Computed values

| formula | case | lab value | theory | theoretical bandgap [eV] |
|---|---|---|---|---|
| hexagonal GeO₂ | ε_biax = +1.2% in the (0001) plane | unstrained GeO2 (hexagonal, quartz type, P3121): band gap 6.6 eV | WC | 3.15 |